Simulation summary

Within DFT-r2SCAN, SrSi$_{4}$O$_{9}$ (space group P-6c2, no. 188) is found to have an atomic volume of 11.9 Å^3/atom.
Within PET-OMAD-S (machine-learned potential), ZrAsSe (space group C2/m, no. 12) is found to have an atomic volume of 20.0 Å^3/atom.